orthorhombic Rb₂SeS₂ (Cmc2₁, #36) | strained cells' stresses (r²SCAN+rVV10) | longitudinal (P-wave) modulus fed into AMSET 35 GPa
rhombohedral Zn₄SeS₃ (R3m, #160) | strained cells' stresses (r²SCAN+rVV10) | longitudinal (P-wave) modulus fed into AMSET 123 GPa
cubic cadmium zinc selenide Cd₃ZnSe₄ (P4̄3m, #215) | strained cells' stresses (r²SCAN+rVV10) | longitudinal (P-wave) modulus fed into AMSET 80 GPa
wolframite-type MgWO4 (P2/c) | strained cells' stresses (r²SCAN) | longitudinal (P-wave) modulus fed into AMSET 239 GPa
orthorhombic GaCdSbS (Pmn2₁, #31), temperature: 300, bands: hse06, carriers: holes, doping: 19 | strained cells' stresses (r²SCAN+rVV10) | longitudinal (P-wave) modulus fed into AMSET 90 GPa
tetragonal BaSe₂S (P4̄2₁m, #113) | strained cells' stresses (r²SCAN) | longitudinal (P-wave) modulus fed into AMSET 59 GPa
orthorhombic magnesium zinc sulfide MgZnS₂ (Pna2₁, #33), temperature: 300, bands: hse06, carriers: holes, doping: 19 | strained cells' stresses (r²SCAN+rVV10) | longitudinal (P-wave) modulus fed into AMSET 104 GPa
monoclinic AlCuTeS (Cc, #9) | strained cells' stresses (r²SCAN+rVV10) | longitudinal (P-wave) modulus fed into AMSET 115 GPa
tetragonal lithium copper oxide LiCuO (I4/mmm, #139) | strained cells' stresses (r²SCAN) | longitudinal (P-wave) modulus fed into AMSET 128 GPa
rhombohedral cesium zinc phosphide Cs₄ZnP₂ (R3̄m, #166) | strained cells' stresses (r²SCAN+U) | longitudinal (P-wave) modulus fed into AMSET 23 GPa
monoclinic copper titanium selenide Cu₂TiSe₃ (C2/m, #12) | strained cells' stresses (r²SCAN+rVV10) | longitudinal (P-wave) modulus fed into AMSET 103 GPa
monoclinic magnesium zinc oxide Mg₅ZnO₆ (C2/m, #12) | strained cells' stresses (r²SCAN) | longitudinal (P-wave) modulus fed into AMSET 333 GPa